{"compound": "SiMe2(NMe2)2 adsorbed on amorphous Al2O3 with 7.2 OH per nm²", "system": "molecular adsorption, coverage 0.90 nm⁻²", "method": "r²SCAN+rVV10", "remark": "not checked against measurements; one small patch, and a learned potential made the glass; the surface is metastable, as it has a lower form", "adsorption energy (negative if bound) [eV]": -1.41}
{"compound": "EtSH adsorbed on Si0.5Ge0.5(100)-(2×1), with one H on each dimer atom", "system": "molecular adsorption, coverage 0.82 nm⁻²", "method": "RPA@PBEsol//r²SCAN+rVV10", "remark": "not checked against measurements; one random arrangement of the alloy", "adsorption energy (negative if bound) [eV]": -0.23}
{"compound": "CH3F/Ge(100) adsorption system, bare p(2×2) substrate with buckled dimers", "system": "molecular adsorption, coverage 0.78 nm⁻²", "method": "rev-vdW-DF2//r²SCAN+rVV10", "remark": "the same calculation in r2SCAN+rVV10 missed its lab check", "adsorption energy (negative if bound) [eV]": -0.31}
{"compound": "cyclic adsorbate CH2CH2CH2CHCH on the Si termination of hexagonal MoSi2(10-11)", "method": "optB88-vdW//rev-vdW-DF2", "remark": "the same calculation in rev-vdW-DF2 missed its lab check", "adsorption energy (negative if bound) [eV]": -1.45, "formation energy (against CH4(g) and H2(g)) [eV]": 3.35}
{"compound": "CH3Cl adsorbed on Si-terminated TaSi2(10-12)", "method": "rev-vdW-DF2", "remark": "this method missed its lab check", "adsorption energy (negative if bound) [eV]": -0.35, "formation energy (against CH4(g), HCl(g) and H2(g)) [eV]": 0.49}
{"compound": "MoF6 adsorbed on hydroxylated bixbyite Y2O3(111), with 3.1 bridging OH per nm²", "system": "coverage 0.52 per nm², intact", "method": "rev-vdW-DF2//r²SCAN+rVV10", "remark": "not checked against measurements; a bond of the surface opens", "adsorption energy (negative if bound) [eV]": -3.40}
{"compound": "CH3NHCHCH2 on the (0001) surface of ruthenium", "method": "rev-vdW-DF2", "remark": "this method missed its lab check", "adsorption energy (negative if bound) [eV]": -2.11, "formation energy (against CH4(g), NH3(g) and H2(g)) [eV]": 1.50}
{"compound": "Si(nPr)Cl3 adsorbed on amorphous SiO2 with 4.1 OH per nm²", "system": "molecular adsorption, coverage 0.69 nm⁻²", "method": "HSE06-D3//r²SCAN+rVV10", "remark": "the same calculation in r2SCAN+rVV10 missed its lab check; one small patch, and a learned potential made the glass; the surface is metastable, as it has a lower form", "adsorption energy (negative if bound) [eV]": -0.99}
{"compound": "SiH3(NiPr2) adsorbate on Si(111) with a complete Si–H termination layer", "system": "molecular adsorption, coverage 0.87 nm⁻²", "method": "HSE06-D3//r²SCAN+rVV10", "remark": "not checked against measurements", "adsorption energy (negative if bound) [eV]": -0.54}
{"compound": "CH4 on the fluorinated (111) surface of bixbyite In2O3 carrying 3.4 bridging F atoms per nm²", "system": "molecular adsorption, coverage 0.56 nm⁻²", "method": "HSE06-D3//r²SCAN+rVV10", "remark": "not checked against measurements", "adsorption energy (negative if bound) [eV]": -0.30}
{"compound": "N2H4 on clean anatase TiO2(101)", "system": "molecular adsorption, coverage 0.86 nm⁻²", "method": "ωB97M-V//r²SCAN+rVV10", "adsorption energy (negative if bound) [eV]": -1.40}
{"compound": "HCl adsorbed on 4H-SiC(000-1), with one H on each top C atom", "system": "coverage 1.02 per nm², intact", "method": "RPBE-D3//r²SCAN+rVV10", "remark": "not checked against measurements", "adsorption energy (negative if bound) [eV]": -0.21}
{"compound": "HF on TiN(111) with the next N layer replaced by a full layer of F", "system": "molecular adsorption, coverage 1.08 nm⁻²", "method": "rev-vdW-DF2", "remark": "not checked against measurements; an idealized termination", "adsorption energy (negative if bound) [eV]": -0.13}
{"compound": "HfCl4 adsorbed on bare Mo(110)", "system": "coverage 0.89 per nm², intact", "method": "vdW-DF2", "remark": "the same calculation in r2SCAN+rVV10 missed its lab check", "adsorption energy (negative if bound) [eV]": -1.64}
{"compound": "AlCl3 on hydroxyl-covered wurtzite ZnO (10-10) with μ1-OH, bridging OH and H2O densities of 3.0, 3.0 and 3.0 nm⁻², respectively", "system": "molecular adsorption, coverage 0.75 nm⁻²", "method": "RPA@PBEsol//r²SCAN+rVV10", "remark": "not checked against measurements; counts from the monomer, though the vapour can be largely dimers; a bond of the surface opens", "adsorption energy (negative if bound) [eV]": -2.25}
{"compound": "SiMe3(OMe) adsorbed on hydroxylated monoclinic ZrO2(-111), with 4.5 bridging OH per nm²", "system": "coverage 0.75 per nm², intact", "method": "RPA@PBEsol//r²SCAN+rVV10", "remark": "not checked against measurements; a bond of the surface opens", "adsorption energy (negative if bound) [eV]": -0.85}
{"compound": "iPrOH adsorbed on bare AlN(10-10)", "system": "coverage 1.08 per nm², intact", "method": "ωB97M-V//r²SCAN+rVV10", "remark": "not checked against measurements; at best metastable, as a reacted form is lower in r2SCAN+rVV10", "adsorption energy (negative if bound) [eV]": -1.82}
{"compound": "Al(CH2CHCH2)I2 on Al/Ir-terminated IrAl(110)", "method": "optB88-vdW//rev-vdW-DF2", "remark": "the same calculation in rev-vdW-DF2 missed its lab check", "adsorption energy (negative if bound) [eV]": -3.56, "formation energy (against Al(s), CH4(g), HI(g) and H2(g)) [eV]": -2.35}
{"compound": "pyridine adsorbed on bare monoclinic HfO2(001)", "system": "molecular adsorption, coverage 0.95 nm⁻²", "method": "RPA@PBEsol//r²SCAN+rVV10", "remark": "not checked against measurements; the surface is metastable, as it has a lower form; a bond of the surface opens", "adsorption energy (negative if bound) [eV]": -2.09}
{"compound": "InCp adsorbed on bare β-Ga2O3(010)", "system": "coverage 0.73 per nm², intact", "method": "rev-vdW-DF2//r²SCAN+rVV10", "remark": "not checked against measurements; partly dissociated, with a bond stretched by over 18%; the surface is metastable, as it has a lower form", "adsorption energy (negative if bound) [eV]": -2.14}
{"compound": "atomic S adsorbed on β-Si3N4(0001) with 6.0 NH2 and 6.0 NH per nm²", "system": "coverage 0.67 per nm²", "method": "ωB97M-V//r²SCAN+rVV10", "remark": "not checked against measurements; at best metastable, as a reacted form is lower in r2SCAN+rVV10", "adsorption energy (negative if bound) [eV]": -1.93}
{"compound": "HCl adsorbed on Ru/Si-terminated CsCl-type RuSi(110)", "method": "RPBE//rev-vdW-DF2", "remark": "the same calculation in rev-vdW-DF2 missed its lab check", "adsorption energy (negative if bound) [eV]": 0.18}
{"compound": "MeOH adsorbate on a clean Cu2O(111) surface", "system": "molecular adsorption, coverage 0.81 nm⁻²", "method": "HSE06-D3//r²SCAN+rVV10", "adsorption energy (negative if bound) [eV]": -1.26}
{"compound": "Al(CH3)ClF surface species on a RuAl(100) slab with aluminum termination", "method": "optB88-vdW//rev-vdW-DF2", "remark": "the same calculation in rev-vdW-DF2 missed its lab check", "adsorption energy (negative if bound) [eV]": -2.38, "formation energy (against Al(s), CH4(g), HCl(g), HF(g) and H2(g)) [eV]": -4.44}
{"compound": "Al(MeCp)(CH3)2 adsorbed on Al/Sc-terminated Al3Sc(111)", "method": "rev-vdW-DF2", "remark": "this method missed its lab check; some starts fell apart, so it may be short-lived", "adsorption energy (negative if bound) [eV]": -1.54, "formation energy (against Al(s), CH4(g) and H2(g)) [eV]": 6.07}
{"compound": "CO2(ads) on the mixed Ni–Si termination of NiSi(010) (unit cell edges b < a < c)", "method": "rev-vdW-DF2", "remark": "this method missed its lab check", "adsorption energy (negative if bound) [eV]": -1.03, "formation energy (against H2O(g), CH4(g) and H2(g)) [eV]": 0.96}
{"compound": "C2H6 adsorbed on a free monolayer of MoS2, with one top S in 16 missing", "system": "coverage 0.72 per nm², intact", "method": "r²SCAN+rVV10", "remark": "not checked against measurements", "adsorption energy (negative if bound) [eV]": -0.24}
{"compound": "SiHI3(ads) on the mixed Si–Ti termination of C54-TiSi2(131) (unit cell edges a < b < c)", "method": "optB88-vdW//rev-vdW-DF2", "remark": "the same calculation in rev-vdW-DF2 missed its lab check; an adsorbate has partly split; some starts fell apart, so it may be short-lived", "adsorption energy (negative if bound) [eV]": -2.60, "formation energy (against HI(g), SiH4(g) and H2(g)) [eV]": -4.66}
{"compound": "H2O adsorbed on bare θ-TaN(0001), ending in Ta", "system": "coverage 1.12 per nm², intact", "method": "RPA@PBEsol//r²SCAN+rVV10", "remark": "not checked against measurements; the surface is metastable, as it has a lower form; at best metastable, as a reacted form is lower in r2SCAN+rVV10", "adsorption energy (negative if bound) [eV]": -0.68}
{"compound": "WF6 adsorbed on a free sheet of graphene", "system": "coverage 0.77 per nm², intact", "method": "RPBE-D3//r²SCAN+rVV10", "remark": "not checked against measurements", "adsorption energy (negative if bound) [eV]": -0.35}
{"compound": "hexafluorobutadiene adsorbed on a free monolayer of WSe2", "system": "coverage 0.66 per nm², intact", "method": "ωB97M-V//r²SCAN+rVV10", "remark": "not checked against measurements", "adsorption energy (negative if bound) [eV]": -0.45}
{"compound": "GaMe3 adsorbed on bare W(110)", "system": "molecular adsorption, coverage 0.88 nm⁻²", "method": "RPA@PBEsol//r²SCAN+rVV10", "remark": "not checked against measurements; at best metastable, as a reacted form is lower in r2SCAN+rVV10", "adsorption energy (negative if bound) [eV]": -1.49}